Crystal, System, Functional, Remark, Stable charge state with the Fermi level at the VBM of orthorhombic Hf0.5Zr0.5O2 [e], Stable charge state (EF at CBM of orthorhombic Hf0.5Zr0.5O2) [e]
O vacancy in the interfacial region of orthorhombic Hf0.5Zr0.5O2(100) on amorphous Al2O3, "a-Al2O3 side, 1.0 Å from interface 2, local coordination 2 Al + 1 Zr", TASK, one site in one model; shallow levels aren't counted; a lower structure may be missing, 2, 0.00